Computed values

Within r2SCAN, Fe7Al3 (No. 12) is found to have a NN Fe–Al separation of 2.49 angstrom and a nearest-neighbour spacing d(Fe–Fe) of 2.53 angstrom. Mg2Co3Sn (No. 194) was studied in r2SCAN, where its nearest-neighbour spacing d(Co–Co) equals 2.36 angstrom, its NN Co–Sn separation equals 2.60 angstrom and its NN Mg–Co separation equals 2.93 angstrom. Within r2SCAN, Ba8CaAu4 (No. 12) is found to have a NN Ba–Au separation of 3.26 angstrom and a NN Ba–Ca separation of 4.61 angstrom. Within r²SCAN+rVV10, PbYbBr4 (No. 10) is found to have a NN Yb–Br separation of 2.88 angstrom and a NN Pb–Br separation of 3.03 angstrom. Within r2SCAN, Ca2Ir3Zn (R-3m) is found to have a NN Ir–Zn separation of 2.63 angstrom and a NN Ca–Ir separation of 3.10 angstrom. Within r²SCAN+rVV10, MnTe3 (No. 14) is found to have a NN Mn–Te separation of 2.72 angstrom. Within r²SCAN+rVV10, Ca2PtSb2 (C2/m) is found to have a NN Pt–Sb separation of 2.65 angstrom, a NN Ca–Pt separation of 3.13 angstrom and a NN Ca–Sb separation of 3.19 angstrom. Within r²SCAN+U+rVV10, CsRb2FeCl5 (No. 140) is found to have a NN Fe–Cl separation of 2.31 angstrom, a NN Rb–Cl separation of 3.23 angstrom and a NN Cs–Cl separation of 3.62 angstrom. Within r²SCAN+rVV10, CsNaGa2Cl8 (No. 148) is found to have a NN Ga–Cl separation of 2.18 angstrom, a NN Na–Cl separation of 2.79 angstrom and a NN Cs–Cl separation of 3.64 angstrom. NiPd5Au4 (No. 123) was studied in r2SCAN, where its NN Ni–Pd separation equals 2.56 angstrom and its NN Pd–Au separation equals 2.83 angstrom. Zr2Te3 (No. 11) was studied in r²SCAN+rVV10, where its NN Zr–Te separation equals 2.86 angstrom. Within r2SCAN, V4Ni2C (Fd-3m) is found to have a NN V–C separation of 2.02 angstrom and a NN V–Ni separation of 2.35 angstrom. CsRb2WCl8 (No. 2) was studied in r²SCAN+U+rVV10, where its NN W–Cl separation equals 2.32 angstrom, its NN Rb–Cl separation equals 3.16 angstrom and its NN Cs–Cl separation equals 3.29 angstrom. Within r2SCAN, Nb2Co4Zn3 (C2/m) is found to have a nearest-neighbour spacing d(Co–Co) of 2.46 angstrom, a NN Co–Zn separation of 2.50 angstrom and a NN Nb–Co separation of 2.52 angstrom. Within r2SCAN, VMoP2 (P-3m1) is found to have a NN V–P separation of 2.38 angstrom and a NN Mo–P separation of 2.46 angstrom. Within r²SCAN+rVV10, Rb2Li2NpSe4 (No. 12) is found to have a NN Li–Se separation of 2.53 angstrom, a NN Np–Se separation of 2.82 angstrom and a NN Rb–Se separation of 3.49 angstrom. Within r2SCAN, Hf2RuGe2 (No. 127) is found to have a NN Ru–Ge separation of 2.49 angstrom and a NN Hf–Ge separation of 2.69 angstrom. MnPdPt4As (P4/mmm) was studied in r2SCAN, where its NN Pt–As separation equals 2.52 angstrom, its NN Mn–Pt separation equals 2.78 angstrom and its NN Pd–Pt separation equals 2.78 angstrom. lanthanum aluminate (No. 63) was studied in r2SCAN, where its NN Al–O separation equals 1.73 angstrom and its NN La–O separation equals 2.37 angstrom. Fe11Ge5 (No. 123) was studied in r2SCAN, where its NN Fe–Ge separation equals 2.60 angstrom and its nearest-neighbour spacing d(Ge–Ge) equals 2.61 angstrom. Ca2BrClF2 (No. 99) was studied in r²SCAN+rVV10, where its NN Ca–F separation equals 2.31 angstrom, its NN Ca–Cl separation equals 2.92 angstrom and its NN Ca–Br separation equals 3.05 angstrom. Zr4PTe4 (C2/m) was studied in r²SCAN+rVV10, where its NN Zr–P separation equals 2.48 angstrom and its NN Zr–Te separation equals 2.90 angstrom. CeNi(BO3)2 (R-3) was studied in r²SCAN+U, where its NN B–O separation equals 1.38 angstrom, its NN Ni–O separation equals 2.08 angstrom and its NN Ce–O separation equals 2.29 angstrom. HgScCl3 (R-3) was studied in r²SCAN+rVV10, where its NN Sc–Cl separation equals 2.48 angstrom and its nearest-neighbour spacing d(Hg–Hg) equals 3.64 angstrom. Within r2SCAN, YSc12Zr5 (No. 12) is found to have a NN Sc–Zr separation of 3.18 angstrom, a nearest-neighbour spacing d(Sc–Sc) of 3.25 angstrom and a NN Y–Zr separation of 3.28 angstrom. Ca2RuO4 (Cmce) was studied in r2SCAN, where its NN Ru–O separation equals 1.93 angstrom and its NN Ca–O separation equals 2.26 angstrom. Within r2SCAN, TaVGaC (No. 187) is found to have a NN V–C separation of 2.03 angstrom, a NN Ta–C separation of 2.17 angstrom, a NN V–Ga separation of 2.70 angstrom and a NN Ta–Ga separation of 2.81 angstrom. LaCeAl2O6 (No. 123) was studied in r²SCAN+U, where its NN Al–O separation equals 1.88 angstrom, its NN Ce–O separation equals 2.66 angstrom and its NN La–O separation equals 2.67 angstrom. Within r2SCAN, PrCuAl (No. 189) is found to have a NN Cu–Al separation of 2.62 angstrom and a NN Pr–Cu separation of 2.99 angstrom. neptunium pentoxide (No. 15) was studied in r2SCAN, where its NN Np–O separation equals 1.87 angstrom. IrAuB (No. 70) was studied in r2SCAN, where its NN Ir–B separation equals 2.15 angstrom and its NN Au–B separation equals 2.39 angstrom. Y6NiTe5 (No. 12) was studied in r²SCAN+rVV10, where its NN Y–Ni separation equals 2.67 angstrom and its NN Y–Te separation equals 3.08 angstrom.